First-principles data

At the rev-vdW-DF2 level, SiF3CH3 adsorbed on the Si-terminated NiSi2(111) surface shows a C–H bond distance in the adsorbate of 1.10 Å, a C–Si bond distance in the adsorbate of 1.83 Å and a Si–F bond distance in the adsorbate of 1.59 Å.

At the rev-vdW-DF2 level, Mo(N(CH3)2)4 adsorbed on Mo(111) shows a C–H bond distance in the adsorbate of 1.15 Å.

At the rev-vdW-DF2 level, adsorbed Co(CH3CH(CH2)NC(CH3)NCH(CH3)CH3) on CoAl(110) with mixed Al/Co termination (remark: the program warned about an electronic state) shows a C–H bond distance in the adsorbate of 1.20 Å, a maximum C-C bond length within the adsorbate of 1.55 Å, a longest intra-adsorbate C-N bond length of 1.48 Å and a Co–N bond distance in the adsorbate of 1.93 Å.

At the rev-vdW-DF2 level, CH4 adsorbed on Al-terminated RuAl(100) precovered with 7.4 CH3 per nm² (1.07 nm² cell) shows a C–H bond distance in the adsorbate of 1.10 Å.

According to rev-vdW-DF2, SiCl3CH3 on the Si-terminated (111) surface of C54-phase TiSi2 has a C–H bond distance in the adsorbate of 1.10 Å, a C–Si bond distance in the adsorbate of 1.85 Å and a longest intra-adsorbate Si-Cl bond length of 2.06 Å.

At the rev-vdW-DF2 level, CH4 on Al-terminated θ-CuAl2(001) with 4.1 preadsorbed CH3 per nm² (A = 1.46 nm²) (remark: the surface itself rearranges) shows a C–H bond distance in the adsorbate of 1.10 Å.

According to rev-vdW-DF2, Mo(C6H6)2(NH3)/β-Mo2N(001) (mixed Mo/N termination) has a C–H bond distance in the adsorbate of 1.15 Å, a maximum C-C bond length within the adsorbate of 1.50 Å and a Mo–N bond distance in the adsorbate of 2.31 Å.

At the rev-vdW-DF2 level, Ni(EtCp) adsorbed on Ni-terminated δ-Ni2Si(100) (axes b < a < c) shows a C–H bond distance in the adsorbate of 1.18 Å.

According to rev-vdW-DF2, C2H6 adsorbed on Si-terminated PtSi(011) (axes b < a < c) has a C–H bond distance in the adsorbate of 1.10 Å and a C–C bond length in the adsorbate of 1.52 Å.

At the rev-vdW-DF2 level, WO(C2H5)F3(ads) on W(110) shows a C–H bond distance in the adsorbate of 1.18 Å, a C–C bond length in the adsorbate of 1.52 Å, a longest intra-adsorbate W-F bond length of 2.11 Å and a W–O bond distance in the adsorbate of 2.14 Å.

According to rev-vdW-DF2, C2H6 on tetragonal MoSi2(112) with Si termination has a C–H bond distance in the adsorbate of 1.10 Å and a C–C bond length in the adsorbate of 1.53 Å.

At the rev-vdW-DF2 level, C2H6 adsorbed on Si-terminated ZrSi2(021) (axes c < a < b) shows a C–H bond distance in the adsorbate of 1.10 Å and a C–C bond length in the adsorbate of 1.52 Å.

At the rev-vdW-DF2 level, Ru(cyclo[CH2CHCHCHCHCH])(CO)3 on Ru(10-11) (remark: some starts fell apart, so it may be short-lived) shows a C–H bond distance in the adsorbate of 1.15 Å and a longest intra-adsorbate C-O bond length of 1.31 Å.

At the rev-vdW-DF2 level, CH3F(ads) on Ir(211) shows a C–H bond distance in the adsorbate of 1.10 Å and a C–F bond distance in the adsorbate of 1.43 Å.

According to rev-vdW-DF2, C2H6 adsorbed on the Al-terminated Al3Ta(110) surface has a C–H bond distance in the adsorbate of 1.10 Å and a C–C bond length in the adsorbate of 1.53 Å.

According to rev-vdW-DF2, SiF3CH3 on tetragonal WSi2(112) with Si termination has a C–H bond distance in the adsorbate of 1.10 Å, a C–Si bond distance in the adsorbate of 1.83 Å and a Si–F bond distance in the adsorbate of 1.59 Å.